We ran r2SCAN on Na6MnN3 (space group P6_3/mcm, #193) and found that its calculated band gap is 0.00 eV.